First-principles data

Q: What does r2SCAN+rVV10 give for the band of the Si-O stretch of O bonded to Hf and Si (mixed with the bend of OH bonded to Hf and Si; Si-O stretch of OH bonded to Si; the lower in wavenumber of 2 such; one mode per cell) at the reacting site before the step O-H* + (O)2HfCl2* → (O)3HfCl* + HCl (earlier: HfCl4 binds at O-H and loses Cl as HCl, then the grafted group loses Cl as HCl to another O-H) on amorphous SiO2 surface model (OH coverage = 4.1 nm⁻²) (1.5 nm² cell) (remark: one small patch, and a learned potential made the glass)?
A: The average bond length for the stretching mode is 1.604 Å, the bond-projected interatomic force constant in Cartesian coordinates is 26.7 eV/Å² and the fraction of the band's vibrational character from the assigned motion is 31 %.